First-principles data

formula  space group  functional  result
CdAsCl  #11  HSE06 hybrid DFT  calculated band-gap energy 0.73 eV
Rh₃Gd₇  #186  r2SCAN meta-GGA  avg. Bader charge (Gd) 0.95 e; avg. Bader charge (Rh) -2.22 e
Pt₆SrNaB₂  #191  r2SCAN meta-GGA  unscreened plasma frequency 5.33 eV; rms band velocity at the Fermi level 7.99 ×10⁵ m/s; ρ0λ product 14.8 ×10⁻¹⁶ Ω m²; smallest principal plasma frequency 4.37 eV; ωp,max 6.86 eV; ρ0λ along the best axis 9.40 ×10⁻¹⁶ Ω m²
Fr2Cu2Cl5  Imma  r2SCAN+rVV10  transport spin polarization -5 %